crystal; space group; system; method; remark; result
Hg2ZnSSe2; Imm2, no. 44; using the Cd2ZnSSe2 cell parameters; r²SCAN; without LO-TO splitting; highest-frequency Γ mode without LO–TO splitting 265 cm-1
MgZr3; Pm-3m; -; SCAN; -; volume 22.3 A^3/atom
YSc2InN4; P4/mmm, no. 123; -; SOGGA; -; lowest zone-center optical phonon frequency (negative if imaginary) -74.06 cm-1
TbRu2B2; I4/mmm, no. 139; -0.5% strain applied along the [110] axis; PET-OMat-S (machine-learned potential); without LO-TO splitting; highest-frequency Γ mode without LO–TO splitting 574 cm-1
PtAl7; P2/m, no. 10; -; HSE; -; volume 15.6 A^3/atom
RbVOBrCl3; P1; -; GGA-PBEsol; -; volume 26.2 A^3/atom
HfAuCoZn; F-43m, no. 216; -; r²SCAN; not the ground state; volume 15.9 A^3/atom
In2Sb; P63/mmc, no. 194; -; MACE-MPA-0 (machine-learned potential); -; volume 27.9 A^3/atom
Zr2Cu4Si3Ge; Amm2; -; MACE-MPA-0 (machine-learned potential); -; volume 14.7 A^3/atom
Sc2PC; R-3m, no. 166; -; GGA-PBEsol; -; volume 15.1 A^3/atom
CrPt2Pd; P4/mmm, no. 123; -; HSE; -; "density of states within about 0.2 eV of the Fermi energy 0.674 states/eV per atom; electron spin polarization in an energy window around EF 54.25 %; maximum local spin moment 3.559 μ_B"
TiPdCu2; Pmmn, no. 59; -; r²SCAN; -; ρ(300 K) 28.3 μΩ·cm
AgInAt4; I-4; -; TASK; -; computed min. direct gap 2.368 eV
Co2PdSn4; R-3m; -; r²SCAN; -; computed energy gap 0.00 eV
La2CuSi; Amm2, no. 38; -; GGA-PBEsol; -; "ν (Hill average) 0.344; isotropic aggregate VP 3.508 km/s; transverse wave speed cT in a polycrystalline solid 1.709 km/s; θD from the mean sound velocity 197.9 K"
BeAl2Te4; I-4, no. 82; -; HSE; -; "computed min. direct gap 2.528 eV; reciprocal of the direction-averaged inverse hole effective mass 0.346 m₀"
VMo2SiC4; P3m1, no. 156; -; GGA-PBEsol; -; volume 11.6 A^3/atom
CaZnGe; P63/mmc, no. 194; using the CaZnSi cell parameters; GGA-PBEsol; -; "mean distance to the closest neighbouring atom 2.658 angstrom; mean distance d_avg of the 3 nearest atoms from the Ge site 2.414 angstrom"
Zr2TiCu; P4/mmm, no. 123; -; GGA-PBEsol; -; "density of states within about 0.2 eV of the Fermi energy 0.784 states/eV per atom; Fermi velocity averaged over the Fermi surface 3.046 10⁵ m/s; polycrystalline shear modulus in the Voigt-Reuss-Hill approximation 46.71 GPa; E_Hill 123.7 GPa; c11 182.6 GPa; c12 64.48 GPa"
RbAg2AuS2; C2/m, no. 12; under biaxial strain of -1.6% in the (010) plane; HSE; -; computed energy gap 2.52 eV
SrIn2SnO6; R3; -; SevenNet-l3i5 (machine-learned potential); -; volume 14.2 A^3/atom
ZrRu3B; Pm-3m; -; r²SCAN; without LO-TO splitting; highest-frequency Γ mode without LO–TO splitting 628 cm-1
SrHOI; P63mc, no. 186; under 1.5 GPa pressure; r²SCAN; -; volume 21.9 A^3/atom
Rb2PtH4; I4/mmm, no. 139; -; HSE; -; formation enthalpy -0.47 eV/atom
Ba2InBiO6; R-3, no. 148; -; r²SCAN; doubtful; "mean electronic dielectric constant ε∞ 5.532; mean long-wavelength refractive index 2.352"
BaNi2Si; R-3m; -; HSE; -; bulk modulus 77 GPa
CdGaAlSSe3; P1, no. 1; +2% (001) biaxial strain, out-of-plane dimension fixed; HSE12; -; computed energy gap 3.12 eV
PdTa2S4Se2; C2/m, no. 12; -; SCAN+rVV10; -; formation enthalpy -0.92 eV/atom
AgI3; R-3m, no. 166; -; DFT-LDA; without LO-TO splitting; highest-frequency Γ mode without LO–TO splitting 139 cm-1
FrYO2; P63/mmc, no. 194; -; PET-MAD-S 1.6 (machine-learned potential); -; bulk modulus 92 GPa
HgZnSe2; Pmc21, no. 26; -; r²SCAN; -; "density 6.793 g/cm³; mean distance to the closest neighbouring atom 2.508 angstrom; cell length a 4.148 angstrom; length of lattice vector b 7.267 angstrom; c 6.875 angstrom; mean distance d_avg of the 4 nearest atoms from the Zn site 2.465 angstrom"
Cd2SnS2Te; P3m1, no. 156; -; r²SCAN; -; lowest zone-center optical phonon frequency (negative if imaginary) 42.17 cm-1